Compound  Case  Theory  Remark  Result
clean Cu(111)  reaction HfCl4 → HfCl3* + Cl* at a full inhibitor layer of phenylphosphonic acid (bound by PhPO3H2 → PC6H6O3* + ½ H2; 4.7 per nm²), less one molecule per cell,, 1.48 nm² cell  optB88-vdW//r2SCAN+rVV10  not checked against measurements; the inhibitors move aside, over an unknown barrier; the top may be a constrained point on the way into the layer  transition-state energy (relative to the separated reactants) -0.34 eV; shift of the transition-state energy by the inhibitor (inhibited less uninhibited surface, each at its best site) 0.36 eV
a-HfO2 with a surface OH coverage of 6.7 per nm²  reaction O-H* + Hf(NMe2)4 → O-Hf(NMe2)3* + HNMe2 (Hf(NMe2)4 = tetrakis(dimethylamido)hafnium) at a full inhibitor layer of p-toluidine (bound by toluidine + OH* → C7H8N* + H2O; 4.2 per nm²), less one molecule per cell,, 1.19 nm² cell  optB88-vdW//r2SCAN+rVV10  not checked against measurements; from a constrained structure, not a true saddle; one patch of a glass that a learned potential made  transition-state energy (relative to the separated reactants) 1.77 eV; activation barrier (from the adsorbed state) 2.94 eV; shift of the transition-state energy by the inhibitor (inhibited less uninhibited surface, each at its best site) 3.78 eV
Mo(110), with half a layer of O in threefold hollows (2×1)  reaction MoO2Cl2 → MoO2Cl* + Cl*, 1.12 nm² cell  optB88-vdW//r2SCAN+rVV10  r2SCAN+rVV10 missed its lab check on barriers; a lower path may exist; its electronic state is in doubt; other bonds change too; the path was followed in a higher electronic state  transition-state energy (relative to the separated reactants) -1.81 eV
a-MoO3 surface (4.1 OH nm⁻²) representing the native oxide of molybdenum  reaction O-[C4H12NSi]* + MoO2Cl2 → O-MoO2Cl* + [C4H12NSi]Cl at a full inhibitor layer of bis(dimethylamino)dimethylsilane (bound by SiMe2(NMe2)2 + H* → SiC4H12N* + C2H7N; 2.0 per nm²), less one molecule per cell,, 1.46 nm² cell  r2SCAN+rVV10  not checked against measurements; one patch of a glass that a learned potential made  transition-state energy (relative to the separated reactants) 0.67 eV; activation barrier (from the adsorbed state) 1.43 eV; reaction energy (from the separated reactants to the adsorbed products) -0.23 eV; reaction energy (from the separated reactants to the separated products) 0.69 eV
a-SiO2 with a surface OH coverage of 4.1 per nm²  reaction O-[C5H10F3Si]* + MoO2Cl2 → O-MoOCl2(O[C5H10F3Si])* at a full inhibitor layer of (dimethylamino)dimethyl(3,3,3-trifluoropropyl)silane (bound by SiMe2(C2H4CF3)(NMe2) + H* → SiC5H10F3* + C2H7N; 2.1 per nm²), less one molecule per cell,, 1.45 nm² cell  rev-vdW-DF2//r2SCAN+rVV10  not checked against measurements; one patch of a glass that a learned potential made; the slab has a lower form  transition-state energy (relative to the separated reactants) 1.03 eV; activation barrier (from the adsorbed state) 1.65 eV; reaction energy (from the separated reactants to the adsorbed products) -0.43 eV
clean Ru(0001)  reaction CoCp2 → C10H9Co* + H* (by C-H scission; CoCp2 = bis(cyclopentadienyl)cobalt) at a full inhibitor layer of (dimethylamino)trimethylsilane (bound by SiMe3(NMe2) → SiC5H14N* + ½ H2; 1.9 per nm²), 1.57 nm² cell  optB88-vdW//r2SCAN+rVV10  not checked against measurements; an unconfirmed saddle; the inhibitors move aside, over an unknown barrier  transition-state energy (relative to the separated reactants) -0.13 eV; activation barrier (from the adsorbed state) 0.61 eV; shift of the transition-state energy by the inhibitor (inhibited less uninhibited surface, each at its best site) 1.15 eV
clean W(110)  reaction Hf(NMe2)4 → Hf(NMe2)3* + NMe2* (Hf(NMe2)4 = tetrakis(dimethylamido)hafnium) at a full inhibitor layer of (dimethylamino)dimethyl(octyl)silane (bound by SiMe2(nOct)(NMe2) → SiC11H26N* + CH3*; 1.3 per nm²), 1.48 nm² cell  rev-vdW-DF2//r2SCAN+rVV10  not checked against measurements; an unconfirmed saddle; the inhibitors move aside, over an unknown barrier  transition-state energy (relative to the separated reactants) 1.39 eV; shift of the transition-state energy by the inhibitor (inhibited less uninhibited surface, each at its best site) 4.40 eV
amorphous Si3N4 with 4.3 NH2 and 4.3 NH per nm²  reaction N-H* + Hf(NMe2)4 → N-Hf(NMe2)3* + HNMe2 (Hf(NMe2)4 = tetrakis(dimethylamido)hafnium) at a full inhibitor layer of benzoic acid (bound by PhCOOH + NH2* → C7H5O2* + NH3; 4.3 per nm²), less one molecule per cell,, 1.16 nm² cell  r2SCAN+rVV10  not checked against measurements; a higher saddle may lie on the way; its edge-sharing tetrahedra may be unusually reactive; one patch of a glass that a learned potential made; the slab has a lower form  transition-state energy (relative to the separated reactants) 2.89 eV; activation barrier (from the adsorbed state) 3.61 eV; shift of the transition-state energy by the inhibitor (inhibited less uninhibited surface, each at its best site) 3.80 eV
clean TiN(100)  reaction MoCl5 → MoCl4* + Cl* at a full inhibitor layer of octylphosphonic acid (bound by OctPO3H2 → PC8H18O3* + ½ H2; 5.0 per nm²), less one molecule per cell,, 1.78 nm² cell  optB88-vdW//r2SCAN+rVV10  not checked against measurements; an unconfirmed saddle  transition-state energy (relative to the separated reactants) -1.05 eV; shift of the transition-state energy by the inhibitor (inhibited less uninhibited surface, each at its best site) 4.02 eV
clean Co(0001)  reaction [C4H9O3P]H* + Hf(NMe2)4 → [C4H9O3P]Hf(NMe2)3* + HNMe2 (Hf(NMe2)4 = tetrakis(dimethylamido)hafnium) at a full inhibitor layer of butylphosphonic acid (bound by BuPO3H2 → PC4H10O3* + ½ H2; 5.4 per nm²), 1.47 nm² cell  r2SCAN+rVV10  not checked against measurements; a structure isn't fully relaxed; from a constrained structure, not a true saddle  transition-state energy (relative to the separated reactants) 3.36 eV; activation barrier (from the adsorbed state) 3.94 eV
a-Al2O3 with a surface OH coverage of 7.2 per nm²  reaction C10H23OSi* + H2 → C10H24OSi + H* at a full inhibitor layer of (dimethylamino)dimethyl(octyl)silane (bound by SiMe2(nOct)(NMe2) + H* → SiC10H23* + C2H7N; 2.7 per nm²), 1.11 nm² cell  ωB97M-V//r2SCAN+rVV10  r2SCAN+rVV10 missed its lab check on layers' densities and losses; crowded by its periodic images; one patch of a glass that a learned potential made; the slab has a lower form  transition-state energy (relative to the separated reactants) 1.73 eV
2×1 reconstruction of Si(100) with one NH2 and one H coadsorbed on each dimer and NH2 at the same end of every dimer in a row  reaction [C4H9S]* + Ru(EtCp)2 → EtCp* + [C4H9S]Ru(EtCp) (Ru(EtCp)2 = bis(ethylcyclopentadienyl)ruthenium) at a full inhibitor layer of butanethiol (bound by BuSH + NH2* → C4H9S* + NH3; 3.4 per nm²), 1.18 nm² cell  rev-vdW-DF2//r2SCAN+rVV10  not checked against measurements; from a constrained structure, not a true saddle  transition-state energy (relative to the separated reactants) 4.23 eV; activation barrier (from the adsorbed state) 4.85 eV
bare (010) surface plane of NiSi (Pnma indexing, shortest cell edge along b)  reaction [C4H9S]* + MoO2Cl2 → Cl* + [C4H9S]MoO2Cl at a full inhibitor layer of butanethiol (bound by BuSH → C4H9S* + H*; 4.4 per nm²), 1.13 nm² cell  optB88-vdW//r2SCAN+rVV10  not checked against measurements; from a constrained structure, not a true saddle; the products lie above the transition state; the slab has a lower form; the top is only an upper limit; the top may be a constrained point on the way into the layer  transition-state energy (relative to the separated reactants) -0.38 eV
(0001) facet of hexagonal La2O3 bearing 10.0 hydroxyl (OH) groups per square nanometer  reaction Ru(tmm)(CO)3 → RuC7H6O3* (in which the surface's O-H bond parts; Ru(tmm)(CO)3 = tricarbonyl(trimethylenemethane)ruthenium), 1.20 nm² cell  rev-vdW-DF2//r2SCAN+rVV10  r2SCAN+rVV10 missed its lab check on barriers; the slab has a lower form; the surface has many forms, and lower ones may exist  transition-state energy (relative to the separated reactants) -0.01 eV
clean Pt(111)  reaction Ru(tmm)(CO)3 → Ru(tmm)(CO)2* + CO* (Ru(tmm)(CO)3 = tricarbonyl(trimethylenemethane)ruthenium) at a full inhibitor layer of 3-hexyne (bound by hexyne → C6H9* + ½ H2; 3.0 per nm²), 1.67 nm² cell  rev-vdW-DF2//r2SCAN+rVV10  not checked against measurements; a higher saddle may lie on the way; a surface atom is drawn up, over an unknown barrier; an unconfirmed saddle; the inhibitors move aside, over an unknown barrier  transition-state energy (relative to the separated reactants) 2.29 eV; activation barrier (from the adsorbed state) 2.84 eV; shift of the transition-state energy by the inhibitor (inhibited less uninhibited surface, each at its best site) 5.29 eV
amorphous Si2N2O (1.7 NH2/nm², 3.4 OH/nm², 3.4 NH/nm²)  reaction O-[C3H9Si]* + Ru(EtCp)2 → O-Ru(EtCp)* + [C3H9Si]EtCp (Ru(EtCp)2 = bis(ethylcyclopentadienyl)ruthenium) at a full inhibitor layer of (dimethylamino)trimethylsilane (bound by SiMe3(NMe2) + H* → SiC3H9* + C2H7N; 2.5 per nm²), 1.18 nm² cell  ωB97M-V//r2SCAN+rVV10  not checked against measurements; from a constrained structure, not a true saddle; its edge-sharing tetrahedra may be unusually reactive; one patch of a glass that a learned potential made; the slab has a lower form  transition-state energy (relative to the separated reactants) 4.68 eV; activation barrier (from the adsorbed state) 5.46 eV
bare Ir(111)  reaction Ru(tmm)(CO)3 → C7H5O3Ru* + H* (by C-H scission; Ru(tmm)(CO)3 = tricarbonyl(trimethylenemethane)ruthenium) at a full inhibitor layer of aniline (bound by aniline → aniline*; 1.3 per nm²), 1.59 nm² cell  optB88-vdW//r2SCAN+rVV10  not checked against measurements; other bonds change too  transition-state energy (relative to the separated reactants) -2.31 eV; shift of the transition-state energy by the inhibitor (inhibited less uninhibited surface, each at its best site) -0.22 eV; reaction energy (from the separated reactants to the adsorbed products) -2.81 eV
amorphous WO3 with 4.1 OH/nm² (native-oxide model for W) after O-H* + MoOCl4 → O-MoOCl3* + HCl  reaction MoOCl3* + H2 → MoHCl3(OH)*, 1.46 nm² cell  HSE06-D3(BJ)//r2SCAN+rVV10  not checked against measurements; one patch of a glass that a learned potential made; the precursor's own reaction is doubtful  transition-state energy (relative to the separated reactants) 2.09 eV; reaction energy (from the separated reactants to the adsorbed products) 0.41 eV
clean distorted cubic-phase TaN(100)  reaction HfCl4 → HfCl3* + Cl* at a full inhibitor layer of acetic acid (bound by AcOH → C2H3O2* + ½ H2; 5.2 per nm²), 1.54 nm² cell  rev-vdW-DF2//r2SCAN+rVV10  not checked against measurements; the ideal slab's distortion is peculiar to this cell  transition-state energy (relative to the separated reactants) 1.74 eV; reaction energy (from the separated reactants to the adsorbed products) 1.65 eV
amorphous InGaZnO4 with 6.9 OH per nm²  reaction O-H* + Ru(tmm)(CO)3 → O-Ru(CO)3(tmm·H)* (Ru(tmm)(CO)3 = tricarbonyl(trimethylenemethane)ruthenium) at a full inhibitor layer of aniline (bound by aniline + OH* → C6H6N* + H2O; 4.3 per nm²), 1.16 nm² cell  HSE06-D3(BJ)//r2SCAN+rVV10  not checked against measurements; from a constrained structure, not a true saddle; one patch of a glass that a learned potential made; the slab has a lower form  transition-state energy (relative to the separated reactants) 3.24 eV; activation barrier (from the adsorbed state) 3.80 eV; shift of the transition-state energy by the inhibitor (inhibited less uninhibited surface, each at its best site) 2.90 eV
hydroxylated rutile SnO2(110) surface, terminal OH density 4.7 nm⁻² and bridging OH density 4.7 nm⁻²  reaction O-H* + HfCp(NMe2)3 → O-Hf(NMe2)3* + CpH (with further changes of bonds; HfCp(NMe2)3 = (cyclopentadienyl)tris(dimethylamido)hafnium), 1.29 nm² cell  rev-vdW-DF2//r2SCAN+rVV10  r2SCAN+rVV10 missed its lab check on barriers; a higher saddle may lie on the way; a lower path may exist; sensitive to the slab's thickness  transition-state energy (relative to the separated reactants) 0.23 eV
wurtzite-phase ZnO(0001) hydroxylated to a coverage of 5.6 bridge-bonded OH per nm²  reaction Hf(NMe2)4 → Hf(NMe2)3* + NMe2* (Hf(NMe2)4 = tetrakis(dimethylamido)hafnium) at a full inhibitor layer of (dimethylamino)trimethylsilane (bound by SiMe3(NMe2) + H* → SiC3H9* + C2H7N; 2.8 per nm²), 1.44 nm² cell  optB88-vdW//r2SCAN+rVV10  not checked against measurements; an unconfirmed saddle; the polar slab has an unscreened field  transition-state energy (relative to the separated reactants) 1.81 eV; activation barrier (from the adsorbed state) 2.57 eV; shift of the transition-state energy by the inhibitor (inhibited less uninhibited surface, each at its best site) 4.70 eV